Calculated properties

CsHf3Bi4Te (space group P6/mmm), spin-orbit: if heavy by the Boltzmann equation for a metal (r2SCAN, scaled by Ziman's formula, with PBEsol's spin-orbit correction) -> ρph(77 K) from Ziman's formula (r2SCAN, with any SOC correction) 16.81 μΩ·cm
lanthanum(III) tungstate (space group P-42_1m) by r2SCAN0 -> theoretical smallest direct band-gap energy Eg,dir 7.09 eV, D_calc 5.26 g/cm³, formation energy ΔEcp relative to the most competing phases 25 meV atom⁻¹ [experimental value: La2W3O12 (C2/c): density = 6570 kg/m³, or 6.57 g/cm³]
Li6Mg2CdSi3Te12 (space group I-4), (100) surface by r²SCAN -> VBM depth below vacuum 5.6 eV
silver zinc iodide (space group Fd-3m), element: Ag by r2SCAN+rVV10, harmonic -> lowest zone-centre optical mode frequency calculated with r2SCAN (negative if imaginary) 20 1/cm, max. phonon frequency at q = 0 (r2SCAN, without NAC) 159 1/cm, lowest r2SCAN vibrational frequency among modes that double the unit cell (negative for an imaginary mode) 16 1/cm, largest imaginary phonon frequency (r2SCAN, given as negative, 0 if none) 0 1/cm, highest phonon frequency calculated with r2SCAN 177 1/cm, r2SCAN phonon frequency averaged over all modes 79 1/cm
Sc4ZrP5(10-13) slab (space group P6_3/mmc) by r²SCAN -> surface energy σ 2.3 J m-2
ZnGaAlGeN4 (space group I-4) by r²SCAN -> theoretical energy gap 2.8 eV
AuInO2 (space group R-3m) by r²SCAN -> average screening-induced shift of the oxygen 1s level 0.99 eV
Ti3S4 (space group P-3m1), (0001) surface by r2SCAN+rVV10 -> work function φ 5.6 eV
RbTlCr2V6O16 (space group P1), temperature: 300 by r2SCAN+U (remark: without scattering by spins) -> r2SCAN+U Boltzmann-transport lattice thermal conductivity κl along the highest-κ direction at 300 K 5.83 W m⁻¹ K⁻¹, orientation-averaged κph at 300 K with all elements monoisotopic (Boltzmann transport, r2SCAN with a Hubbard U correction) 2.98 W m⁻¹ K⁻¹, BTE-calculated LTC along the a axis at 300 K using r2SCAN+U 1.77 W m⁻¹ K⁻¹, b-axis κL at 300 K from the phonon BTE with r2SCAN+U 5.83 W m⁻¹ K⁻¹, κL along c at 300 K (r2SCAN+U, phonon BTE) 1.73 W m⁻¹ K⁻¹
2H-WS2 (space group P63/mmc), temperature: 300 by Boltzmann equation in PET-MAD, on a structure that the potential relaxed and DFT didn't -> isotropic average of the lattice thermal conductivity κl at 300 K from MLP-based BTE calculations 97.72 W m⁻¹ K⁻¹, mean phonon thermal conductivity κph at 300 K for isotopically pure material (Boltzmann transport, machine-learned force field) 126.48 W m⁻¹ K⁻¹, phonon ⟨Γ/ω⟩ at 300 K (MLIP, BTE) 0.22 %, κC/(κP + κC) at 300 K (phonon BTE, ML potential) 0.03 %, fraction of the scattering of heat-carrying phonons arising from four-phonon (4ph) processes at 300 K in a Boltzmann transport calculation with a machine learning interatomic potential (MLIP) 6.1 %, mean free path above which phonons carry half of the heat at 300 K (Boltzmann transport, machine-learned potential) 271.4 nm [experimental value: thermal conductivity = 53 W/(m K) (bilayer)]
wolframite-type iron(III) vanadate (space group P2/c) by HSE06, on the structure from r2SCAN+U, of the electrons alone, at long wavelengths -> birefringence 0.365, index of refraction (n) 2.663
AgGaTe2 (space group Pna21), temperature: 300 by r²SCAN -> maximum directional lattice thermal conductivity at 300 K from the Boltzmann transport equation with r2SCAN 1.63 W m⁻¹ K⁻¹, isotopically pure average lattice thermal conductivity at 300 K (r2SCAN, BTE) 1.48 W m⁻¹ K⁻¹, 4-phonon to total scattering rate ratio for heat-carrying modes (phonon BTE, r2SCAN, 300 K) 22.1 %, MFP below which phonons contribute 50% of κ_lat at 300 K (r²SCAN, BTE) 92.3 nm, κL along a at 300 K (BTE, r2SCAN) 1.31 W m⁻¹ K⁻¹, lattice thermal conductivity along the b axis at 300 K (BTE, r2SCAN) 1.46 W m⁻¹ K⁻¹ [experimental value: AgGaTe2 (chalcopyrite, I-42d): thermal conductivity = 1 W/(m K) (300 K)]
Ag2RhIrS4(10-11) slab (space group P-3m1) by r²SCAN (remark: may be polar) -> surface energy σ 0.9 J m-2
Pt3SeS2 (space group P4_2/mmc), temperature: 300 by r²SCAN -> c-axis phonon thermal conductivity κph at T = 300 K (Boltzmann transport equation, r²SCAN meta-GGA) 32.64 W m⁻¹ K⁻¹
PtSnO4 (space group P2/c) by r²SCAN -> theoretical energy gap 1.0 eV
LuInN2 (space group R-3m), temperature: 300 by r2SCAN+rVV10 -> maximum directional lattice thermal conductivity at 300 K from the Boltzmann transport equation with r2SCAN 17.77 W m⁻¹ K⁻¹, isotopically pure average lattice thermal conductivity at 300 K (r2SCAN, BTE) 16.34 W m⁻¹ K⁻¹, 4-phonon to total scattering rate ratio for heat-carrying modes (phonon BTE, r2SCAN, 300 K) 8.0 %, MFP below which phonons contribute 50% of κ_lat at 300 K (r²SCAN, BTE) 37.9 nm, κL along a at 300 K (BTE, r2SCAN) 17.77 W m⁻¹ K⁻¹, lattice thermal conductivity along the b axis at 300 K (BTE, r2SCAN) 17.77 W m⁻¹ K⁻¹